Simulation summary

- substitutional Cl at the Si site 5.1 Å below the Si/Ti-terminated Ti₅Si₃(0001) surface: r²SCAN+rVV10 on rescaled rev-vdW-DF2 geometries (remark: the same calculation in rev-vdW-DF2 missed its lab check on pure metals; the slab may have a lower magnetic state) substitution energy (Cl taken from gaseous HCl minus ½ H2, Si returned to solid Si) 2.24 eV
- isolated neutral Ca–Pd diatomic system, lowest electronic state found, unrestricted calculation: scalar-relativistic r²SCAN (remark: spin-contaminated, so the true ground state's may differ) net number of unpaired spins (0.4 Å apart) 0.00, net number of unpaired spins (0.45 Å apart) 0.00
- N dangling bond (backed by two Si) near the interface of Si₃N₄ on the polar faces of GaN, 3.4 Å into the amorphous Si3N4 from interface 2, the N face, (000-1), of GaN against Si3N4, Fermi level at the VBM of GaN, against H2 molecules: DFT (r2SCAN) (remark: one site in one model; not checked against measurements) formation energy from the H-passivated site (charge 0) 1.93 eV, formation energy from the H-passivated site (charge -1) 3.20 eV
- m-HfO₂(1̄11) fluorinated to 18.3 F per nm², top Hf atom (originally bonded to already come out onto the surface, 6.3 Å from its site, and has 6 F) carrying 3 Br (the surface has 3 F fewer), 1.31 nm² cell of a rebuilt version of the surface: r²SCAN+rVV10 (remark: the surface has many rebuilt forms, and lower ones may exist; the surface is metastable, as it has a lower form) Bader charge of the Hf atom 2.49 e, total Bader charge of the ligands -1.69 e, outward displacement of the Hf atom 0.01 Å, length of the Hf atom's shortest bond to the surface 2.17 Å, number of the Hf atom's remaining bonds to the surface 3
- gas-phase reaction SiCl3(OiPr) → SiCl3(OH) + propene: transition-state theory on r²SCAN-D4//PBE0-D3(BJ) (remark: not checked against measurements) log10 of the high-pressure rate constant in s⁻¹ (200 °C) -8.6, log10 of the high-pressure rate constant in s⁻¹ (300 °C) -4.7, log10 of the high-pressure rate constant in s⁻¹ (400 °C) -1.9
- In-Ga-Zn oxide (amorphous, 3:1:2 metal atomic ratio), In atom (neighbours O at 2.09, 2.09, 2.10 and 2.19 Å; nearest metal In at 2.98 Å; 2.17 Å from the defect) at an O vacancy (charge +1; the missing O was bonded to 3 In and 1 Ga; nearest metals In at 2.0 Å, In at 2.2 Å, In at 2.3 Å, Ga at 2.9 Å and Zn at 3.2 Å): DFT (r2SCAN) (remark: a learned potential made the glass; this form is never the stable one in HSE06) net s spin on the atom (in its PAW sphere) 0.032 electrons, net p spin on the atom (in its PAW sphere) 0.040 electrons, net d spin on the atom (in its PAW sphere) 0.015 electrons
- Al₅W (P6₃22, hexagonal), point defect Oᵢ: PBEsol + defect scattering theory (remark: not checked against measurements; only the initial slope, as a whole at.% may add far less) residual resistivity in the dilute limit (averaged over directions) 8.92 μΩ cm per at.%
- interstitial In in amorphous InGaZnO₄, total charge +3, sample mean over the set of cells: DFT (r2SCAN) (remark: a learned potential made the glass) Bader charge of In (at the transition state of migration) 1.93 e, net spin moment (at the transition state of migration) 0 μB, distance from In to its nearest atom (at the transition state of migration) 2.06 Å, strain energy of the glass (at the transition state of migration) 6.89 eV